Calculations on Sr3SO6 (R-3, no. 148) with r²SCAN yield a net magnetic moment μ of 0.0 μB per atom.

With r²SCAN, we obtain for the Ba6Pt2Zn (2-1-12) surface (P-31m, no. 162) a surface energy γ of 0.4 J m-2.

With r²SCAN, we obtain for Sr4Ga6O12Te (I-43m, no. 217) a mass density of 4.06 g/cc, a decomposition energy (negative if stable) of 33 meV atom⁻¹ and a cohesion energy of 5.02 eV per atom.

With r²SCAN, we obtain for ZrIrSb (F-43m, no. 216) a net magnetic moment μ of 0.0 μB per atom.

With r2SCAN+rVV10, we obtain for Cu2MgSiSe4 (I-42m, no. 121) a formation enthalpy of -0.6 eV per atom.

With r²SCAN, we obtain for the Y2Co3Al9 (010) surface (Cmcm, no. 63) (without spin polarization) a workfunction of 3.4 eV.

With r2SCAN+U, we obtain for Cr(BF4)F (C2/c, no. 15) a mass density of 2.73 g/cc and a decomposition energy (negative if stable) of -4 meV atom⁻¹.

With r²SCAN, we obtain for CaGa2B2O7 (Cmcm, no. 63) a formation enthalpy of -2.6 eV per atom.